First-principles data

Crystal  Symmetry  Case  Functional  Remark  Result
monoclinic gallium(III) oxide  -  vacant gallium site, charge +2, spin 3/2, on the Ga site with 4 O at a mean 1.84 Å, about C1 symmetry, nucleus: Ga with 6 O at 1.85 to 2.22 Å, part of the defect, 3.5 Å from the atom with the most spin  HSE06 hybrid DFT  a lower, rearranged state exists; the state is in doubt; the ground state is unsure; the isotropic part lacks core polarization  Fermi contact term for ⁶⁹Ga -39.6 MHz; ⁶⁹Ga anisotropic hyperfine parameter b (A∥ = a + 2b) -0.88 MHz
Ru monomer on Mo(211)  -  -  transition-state theory on r2SCAN+rVV10  this method missed its lab check on barriers; the program warned about an electronic state; the slab's magnetism may be an artefact  Γ_hop per path in the second easiest direction at 25 °C 7.5e-19 s⁻¹; Γ_hop per path in the second easiest direction at 100 °C 9.5e-13 s⁻¹; Γ_hop per path in the second easiest direction at 250 °C 8.5e-06 s⁻¹; Γ_hop per path in the second easiest direction at 400 °C 0.061 s⁻¹
α-Al2O3  R-3c  F on O's site next to interstitial H, charge 0, atom: O with 4 Al at 1.89 to 2.02 Å, 2.6 Å from the defect  r2SCAN ΔSCF  such values missed their lab check  O 1s XPS chemical shift relative to the defect-free host 0.24 eV; initial-state component of the oxygen 1s XPS chemical shift, referenced to the defect-free host 0.34 eV; screening contribution to the O 1s binding-energy shift with respect to the pristine crystal -0.10 eV
SiC (polytype 3C, space group F-43m, dopant B, Si-site dopant occupancy 6.25%, concentration 3.0×10²¹ cm⁻³)  -  neutral dopants in a periodic supercell, undoped r2SCAN lattice parameters, without SOC  TASK on r2SCAN geometries  not checked against measurements  Fermi level position below the valence band maximum 0.269 eV; depth of EF below the CB edge 2.250 eV
Me-amd loss from adsorbed Al(Me-amd)(CH3)2, giving Al(CH3)2* + Me-amd*, on Al/Ir-terminated IrAl(110)  -  Me-amd: N,N'-dimethylacetamidinate  r2SCAN+rVV10//rev-vdW-DF2  the same calculation in rev-vdW-DF2 missed its lab check  forward activation barrier from the adsorbed reactant 0.15 eV; TS energy vs. gas-phase reactant -2.10 eV
gas-phase reaction MoO2Br2 + SiH3OH → MoO(OSiH3)(OH)Br2  -  second reactant: a molecular model of a lone silanol, in its smallest model; surface modeled: silica  ωB97X-D3(BJ)  -  atomic charge of Mo in the first reactant from Hirshfeld population analysis 0.83 e; bond distance d(H–O) (reactant 2, reacting bond) 0.96 Å; Mayer bond order (MBO) of the reactive H–O bond in the second reactant 0.94
anatase titania  -  interstitial zinc  HSE06 hybrid DFT  a lower state may be missing; a further charge may be stable; this method missed its lab check  most positive thermodynamically stable charge state 2 e; minimum stable charge state 0.00 e
monoclinic HfO2  P21/c  C on O's site, charge +4, on the O site with 3 Hf at 2.04 to 2.14 Å, atom: O with 1 C at 1.31 Å and 3 Hf at 2.22 to 2.59 Å, 1.3 Å from the defect  r2SCAN meta-GGA  -  QTAIM atomic charge of O in the ground state -1.30 e; shift in the QTAIM atomic charge of O from its value in the defect-free crystal -0.01 e